Calculated properties

rev-vdW-DF2 on r2SCAN+rVV10 geometries gives one NH3 molecule in a-Si:H supercell of composition H12Si108 (hydrogen atomic fraction 10%) (at one cell's lowest site, centred 1.62 Å from the nearest atom of the undisturbed glass, closest contact N to Si 1.90 Å) (remark: not checked against measurements; a learned potential made the glass; bonds of the glass change) a gas insertion energy E_ins (w.r.t. the free gas, negative for binding) of -0.92 eV.